{"compound": "Sr₂BiGaO₆", "space_group": "I4/m", "method": "hybrid DFT (HSE06)", "electronic dielectric constant": 4.56, "refr. index": 2.13, "birefringence δ": 0.003, "reflectance R (hν < E_g)": 0.131, "electronic polarizability [Å³ per formula unit]": 16.8}
{"compound": "Tm(HCO2)3", "space_group": "R3m", "method": "DFT (r2SCAN)", "electronic dielectric constant": 2.98, "ε_ionic": 4.50, "refr. index": 1.73, "birefringence δ": 0.012, "reflectance R (hν < E_g)": 0.071, "electronic polarizability [Å³ per formula unit]": 11.2}
{"compound": "GaAlF₆", "space_group": "R-3", "method": "DFT (r2SCAN)", "electronic dielectric constant": 2.07, "ε_ionic": 3.30, "refr. index": 1.44, "birefringence δ": 0.004, "reflectance R (hν < E_g)": 0.032, "electronic polarizability [Å³ per formula unit]": 5.57}
{"compound": "SrC₂O₄·H₂O", "space_group": "P-1", "method": "DFT (r2SCAN)", "remark": "has imaginary modes", "electronic dielectric constant": 2.37, "refr. index": 1.54, "birefringence δ": 0.159, "reflectance R (hν < E_g)": 0.045, "electronic polarizability [Å³ per formula unit]": 9.19, "wavenumber of the highest-lying longitudinal polar phonon [cm^-1]": 3807}
{"compound": "SnNb₂O₆", "space_group": "R3", "method": "DFT (r2SCAN)", "electronic dielectric constant": 5.42, "refr. index": 2.33, "birefringence δ": 0.041, "reflectance R (hν < E_g)": 0.159, "electronic polarizability [Å³ per formula unit]": 17.8, "wavenumber of the highest-lying longitudinal polar phonon [cm^-1]": 937}
{"compound": "X2-Er2SiO5", "space_group": "C2/c", "method": "hybrid DFT (HSE06)", "electronic dielectric constant": 3.17, "refr. index": 1.78, "birefringence δ": 0.021, "reflectance R (hν < E_g)": 0.079, "electronic polarizability [Å³ per formula unit]": 10.4, "observed": "refractive index 1.825 (at 589 nm, greatest principal value)"}
{"compound": "TiSn₄O₁₀", "space_group": "P-1", "method": "hybrid DFT (HSE06)", "electronic dielectric constant": 4.26, "refr. index": 2.06, "birefringence δ": 0.139, "reflectance R (hν < E_g)": 0.120, "electronic polarizability [Å³ per formula unit]": 21.9}
{"compound": "RbSrCl₃", "space_group": "Pnma", "method": "r2SCAN and r2SCAN+rVV10", "electronic dielectric constant": 2.46, "ε_ionic": 4.07, "refr. index": 1.57, "birefringence δ": 0.007, "reflectance R (hν < E_g)": 0.049, "electronic polarizability [Å³ per formula unit]": 12.7}